First-principles data

Compound	Space group	Method	Calculated band gap [eV]	measured
hexagonal Hg	P6_3/mmc, No. 194	HISS	0.00	Hg (solid, R-3m): band gap 0 eV (a metal, no gap)